Simulation summary

At the DFT-r2SCAN level, Hf<sub>2</sub>O (P-3m1) shows an electronic density of states near the Fermi level (within about 0.4 eV) of 0.225 states/eV per atom.